Computed values

Formula & Space group & System & Method & Remark & Maximum zone-center phonon frequency (no LO-TO splitting) [cm⁻¹] \\
\hline
tetragonal LiNi₅ & P4/mmm, tetragonal & - & PET-OMat-S (machine-learned potential) & without LO-TO splitting & 406 \\
monoclinic SSeSi & C2/m, monoclinic & under 2 GPa & PET-OMat-S+D3(BJ) (machine-learned potential) & without LO-TO splitting & 571 \\
cubic IrRuScZr & F-43m, cubic & - & DFT-r2SCAN & without LO-TO splitting & 262 \\
CuPt-ordered In₀.₅Al₀.₅P & - & - & DFT-PBEsol & without LO-TO splitting & 417 \\
hexagonal LaSiZn & P-6m2, hexagonal & under biaxial strain of +3% in the (0001) plane & PET-OMAD-S (machine-learned potential) & without LO-TO splitting & 282 \\
hexagonal CoSe₂Ti₃Zr₃ & P-62m, hexagonal & - & SevenNet-0 (machine-learned potential) & without LO-TO splitting & 245 \\
tetragonal AgAu₂BaGa & I-4m2, tetragonal & - & PET-OMat-S (machine-learned potential) & without LO-TO splitting & 131 \\
monoclinic O₄TeZn & P2/c, monoclinic & under biaxial strain of +1.2% in the (010) plane & DFT-PBEsol & without LO-TO splitting & 738 \\
NaLiAu2F8 & C2/m & +2.4% biaxial strain in the (001) plane & DFT-HSE06 & without LO-TO splitting & 613 \\
MgSc2Se & R-3m & - & DFT-HSE06 & without LO-TO splitting & 275 \\
cubic AlNiPdTi & F-43m, cubic & - & DFT-PBEsol & without LO-TO splitting & 296 \\
hexagonal NaPZn & P6₃/mmc, hexagonal & - & PET-OMat-S (machine-learned potential) & without LO-TO splitting & 328 \\
rhombohedral Mg₂Se₄TeZn₃ & R3m, rhombohedral & - & SevenNet-l3i5 (machine-learned potential) & without LO-TO splitting & 297 \\
rhombohedral CdS₃Te₂Zn₄ & R3m, rhombohedral & under 4 GPa & MACE-MPA-0 (machine-learned potential) & without LO-TO splitting & 325 \\
CsRbPb2F6 & Pm & - & DFT-r2SCAN & without LO-TO splitting & 444 \\
hexagonal Ag₂BaSn₃ & P6/mmm, hexagonal & - & DFT-HSE06 & without LO-TO splitting & 157 \\
cubic IrMgMoRu & F-43m, cubic & in the unit cell of MgTaRuIr & DFT-r2SCAN & without LO-TO splitting & 324 \\
Sr2Nb2Se7 & Cmc21 & - & DFT-PBEsol & without LO-TO splitting & 277 \\
orthorhombic HgS₄Sn₃ & Cmmm, orthorhombic & - & DFT-PBEsol & without LO-TO splitting & 230 \\
hexagonal In₂Sn & P6₃/mmc, hexagonal & - & DFT-r2SCAN & without LO-TO splitting & 119 \\
monoclinic BaBrClH & Pm, monoclinic & under 2 GPa & DFT-PBEsol & without LO-TO splitting & 4124 \\
trigonal MoS₃TeTi & P3m1, trigonal & - & r2SCAN+rVV10 & without LO-TO splitting & 402 \\
ε-NTa & P-62m, hexagonal & under 2 GPa & DFT-HSE06 & without LO-TO splitting & 720 \\
cubic Cu₇Sn & Fm-3m, cubic & - & DFT-HSE06 & without LO-TO splitting & 240 \\
monoclinic LiNb₃O₈ & Cm, monoclinic & - & DFT-r2SCAN & without LO-TO splitting & 964 \\
trigonal Al₂AsGa₂N₃ & P3m1, trigonal & under biaxial strain of +1% in the (0001) plane & DFT-PBEsol & without LO-TO splitting & 673 \\
orthorhombic AgCs₄Cu₃ & Pmm2, orthorhombic & under biaxial strain of -1% in the (001) plane & DFT-PBEsol & without LO-TO splitting & 232 \\
cubic F₆LiMoRb₂ & Fm-3m, cubic & - & HISS & without LO-TO splitting & 534 \\
rhombohedral AgCl₅Li₄ & R3m, rhombohedral & -1% uniaxial strain parallel to [1-100] & DFT-PBEsol & without LO-TO splitting & 419 \\
hexagonal CoS & P6₃/mmc, hexagonal & in the unit cell of TaS & DFT-HSE06 & doubtful; without LO-TO splitting & 288 \\
tetragonal BaCu₂P₂ & P4/nmm, tetragonal & - & DFT-r2SCAN & without LO-TO splitting & 276 \\
orthorhombic Cl₂O₂S & Fdd2, orthorhombic & under 4 GPa & rVV10 & without LO-TO splitting & 1337 \\